Simulation summary

HSE gives NbRh2Al3 (space group P4/mmm) ((001)-plane biaxial strain: +2%) (remark: without LO-TO splitting) a highest Γ-point phonon frequency of 408 cm-1.
GGA-PBEsol gives BaCu2TiO3Se (space group P1) an average volume per atom of 16.6 A^3/atom.